Calculated properties

Ba2MnUO6(100) in Fm-3m, outermost layer half a layer of Ba2O2, subsurface MnUO4, from the bulk band edges by DFT-HSE06 → electron affinity 1.0 eV
zinc germanium nitride(110) in I-42d, outermost layer N, subsurface ZnGe, from the bulk band edges by DFT-r2SCAN → electron affinity 4.1 eV